r²SCAN gives Ti2FeIr4Zn (space group P4/mmm) a compression modulus of 243 GPa.